Computed values

Calculations on NbW₃S₂Se₆ (P3m1, no. 156) with vdW-DF3-opt2 yield a density of states within about 0.4 eV of the Fermi energy of 0.229 states/eV per atom.
With PBEsol, we obtain for ZrMoSn₂S₈ (C2/m, no. 12) a density of states within about 0.4 eV of the Fermi energy of 0.451 states/eV per atom, a G_Hill of 22.11 GPa, an E_VRH of 54.60 GPa, a VRH Poisson's ratio of 0.235, a polycrystalline longitudinal elastic wave velocity vl of 3.899 km/s and a speed of sound (shear waves, polycrystal) of 2.296 km/s.